{"compound": "diffusion of hydrogen along the Σ3 (112)[1-10] symmetrical tilt grain boundary in face-centered cubic rhodium", "method": "r2SCAN meta-GGA", "remark": "this method missed its lab check", "diffusion barrier of interstitial H along [1-10] [eV]": 0.09, "diffusion barrier of interstitial H along [11-1] [eV]": 0.63}